Computed values

formula; space group; method; result
GdLuO₃; R3̄, no. 148; HSE06; "calculated minimum vertical gap between the valence and conduction bands 5.83 eV; calculated Eg^SOC 5.56 eV"
yttrium metaborate; R3, no. 146; HSE06; calculated band gap Eg 6.79 eV
In₄Te₂S; Pnnm, no. 58; r²SCAN+rVV10; volume 30.2 A^3/atom
Sr₂NiIr₂; Immm, no. 71; r²SCAN, with independent particles; "optical constant k of the film at 193 nm 1.58; film RI at 193 nm 1.18"